Computed values

niobium hydride NbH₂ (Fm-3m), at the lattice parameters of VH₂ | PBEsol | electron-phonon coupling constant λ: 0.369 | electrons' mean free path at 300 K: 12.25 nm